DFT results

Q: What does harmonic transition-state theory on r²SCAN+rVV10//rev-vdW-DF2 give for the reaction TaCp(CO)4* + H* → Ta(CO)4* + CpH* on Si-terminated TaSi2(10-12) (remark: the same calculation in rev-vdW-DF2 missed its lab check on barriers; the surface itself rearranges; a lower path, on which other bonds change too, may exist; DFT didn't follow the whole path)?
A: The log10 of the forward rate constant in s⁻¹ at 200 °C, per site at unit coverages is -5.3, the log10 of the forward rate constant in s⁻¹ at 300 °C, per site at unit coverages is -2.0, the log10 of the forward rate constant in s⁻¹ at 400 °C, per site at unit coverages is 0.3 and the log₁₀(k_−1/s⁻¹), reverse step, per site with θ = 1 for each reacting adsorbate, T = 300 °C is -7.8.

Task: estimate the harmonic transition-state theory on r²SCAN+rVV10//rev-vdW-DF2 result for the decomposition of surface-bound Al(CH3)Cl2 to surface-bound Al(CH3)Cl and chlorine adatom on Mo(321) (remark: the same calculation in rev-vdW-DF2 missed its lab check on barriers; the saddle is mainly another motion than the bond's breaking; further bonds break past the saddle).
Answer: log10 kf(200 °C) in s⁻¹ 12.4, log10 kf(300 °C) in s⁻¹ 12.5, log10 kf(400 °C) in s⁻¹ 12.5, log₁₀(k_−1/s⁻¹), reverse step, per site with θ = 1 for each reacting adsorbate, T = 300 °C 6.4 and log₁₀ of the surface reaction probability per collision from the gas phase at 300 °C 0.0